Q: What does r2SCAN give for a Sc<sub>3</sub>Ru<sub>2</sub>Ir(110) slab in P4/mmm (4.5 Å thin film)?
A: The mean nearest-neighbor separation is 2.595 Å, the z<sub>max</sub> − z<sub>min</sub> of the slab's atomic positions is 3.426 Å and the shortest interatomic distance is 2.515 Å.

Task: estimate the PBEsol result for a BaAuSn(11-20) slab in P-6m2 (4.9 Å thin film).
Answer: mean nearest-neighbor separation 2.889 Å, z<sub>max</sub> − z<sub>min</sub> of the slab's atomic positions 3.085 Å and shortest interatomic distance 2.729 Å

Q: What does r2SCAN give for a LaPdPb(10-10) slab in P-62m (13.4 Å thin film)?
A: The mean nearest-neighbor separation is 2.961 Å, the z<sub>max</sub> − z<sub>min</sub> of the slab's atomic positions is 11.90 Å and the shortest interatomic distance is 2.872 Å.

Q: What does r2SCAN give for an ordered SrPtGa<sub>0.5</sub>Al<sub>0.5</sub>(110) slab in Ibam (11.4 Å thin film)?
A: The mean nearest-neighbor separation is 2.710 Å, the z<sub>max</sub> − z<sub>min</sub> of the slab's atomic positions is 9.833 Å and the shortest interatomic distance is 2.435 Å.

Task: estimate the r2SCAN result for an YNb<sub>2</sub>B<sub>6</sub>(10-10) slab in P6/mmm (9.4 Å thin film).
Answer: mean nearest-neighbor separation 2.013 Å, z<sub>max</sub> − z<sub>min</sub> of the slab's atomic positions 7.888 Å and shortest interatomic distance 1.748 Å

Task: estimate the r2SCAN result for a LaNi<sub>3</sub>Zn<sub>2</sub>(110) slab in Cmcm (12.2 Å thin film).
Answer: mean nearest-neighbor separation 2.474 Å, z<sub>max</sub> − z<sub>min</sub> of the slab's atomic positions 11.50 Å and shortest interatomic distance 2.271 Å

Q: What does r2SCAN give for a BaZnP(010) slab in C2/m (12.5 Å thin film)?
A: The mean nearest-neighbor separation is 2.597 Å, the z<sub>max</sub> − z<sub>min</sub> of the slab's atomic positions is 10.86 Å and the shortest interatomic distance is 2.233 Å.

Q: What does r2SCAN give for an Ir<sub>5</sub>Pt(110) slab in P4/mmm (7.7 Å thin film)?
A: The mean nearest-neighbor separation is 2.641 Å, the z<sub>max</sub> − z<sub>min</sub> of the slab's atomic positions is 5.780 Å and the shortest interatomic distance is 2.607 Å.